Computed values

formula; case; method; remark; result
a (111) superlattice of perovskite SrTiO3 and SrZrO3; 3 and 1 cation planes in turn, stress-free, space group P-1, pseudocubic axes a ≤ b ≤ c; PBEsol; not checked against measurements; "cell length a 3.927 Å; lattice parameter b 3.936 Å; cell length c 3.965 Å; V_cell/Z 61.27 Å3; avg. ∠M–X–M (X = anion linking MX₆ octahedra) 166.6 deg; maximum deviation of the cell angles from 90° 0.3 deg"
wurtzite-structure BeO with 41.7% of its cation sites occupied by Mg; zero pressure, one Be₂₈Mg₂₀O₄₈ SQS; PBEsol; not checked against measurements; stiffened longitudinal acoustic velocity along c 9.29 km/s
amorphous In-Ga-Zn-O (In:Ga:Zn = 1:1:2); "O atom (bonded to 1 In and 3 Zn; 3.09 Å from the defect) at an O vacancy holding two H (charge +2; as one H on metal and a hydroxyl; the missing O was bonded to 1 In and 3 Zn; nearest metals Zn at 2.0 Å, Zn at 2.0 Å, In at 2.1 Å, Zn at 2.4 Å and Zn at 3.6 Å)"; LAK on r2SCAN geometries; "such values missed their lab check; a learned potential made the glass"; ¹⁷O QCC (C_Q) 1.58 MHz
gaseous LaF2; name: lanthanum difluoride; PBE0-D3(BJ)//ωB97X-D3(BJ); -; "vertical ionization potential 5.87 eV; adiabatic ionisation energy 5.68 eV"
Y on Mo's site in free-standing monolayer 2H-MoS2; -; dielectric-dependent range-separated hybrid r2SCAN; such values missed their lab check; "(+/0) level relative to the valence band maximum 0.27 eV; (+/0) level's depth below the conduction band minimum 2.49 eV; ε(+1/0) − E_vac -6.39 eV; (0/-) level relative to the valence band maximum 1.28 eV; (0/-) level's depth below the conduction band minimum 1.47 eV; ε(0/-1) − E_vac -5.37 eV"
amorphous SiO2 with 4.1 OH per nm²; reaction O-H* + SiH2(NEt2)2 → O-SiH(NEt2)2* + H2 (SiH2(NEt2)2 = bis(diethylamino)silane), 1.45 nm² cell; HSE06-D3(BJ)//r2SCAN+rVV10; "r2SCAN+rVV10 missed its lab check on barriers; one patch of a glass that a learned potential made; the slab has a lower form"; transition-state energy referenced to the reactants at infinite separation 0.17 eV
substitutional Si_(1−x)B_x (Fd-3m, x = 3.12%, [B] = 1.5×10²¹ cm⁻³); neutral dopants in a periodic supercell, undoped r2SCAN lattice parameters, without SOC; r2SCAN; not checked against measurements; impurity scattering potential for holes (rms matrix element times cell volume) at q = 0.82 Å⁻¹ and 0.32 eV from the valence band edge 4 eV Å³
SiCl3 adsorbed on Si-terminated tetragonal MoSi2(112) precovered with 3.2 CH per nm²; 1.24 nm² cell; rev-vdW-DF2; -; "shortest bond from adsorbate Si to surface Si 2.35 Å; d_max(Cl-Si) within the adsorbate 2.08 Å"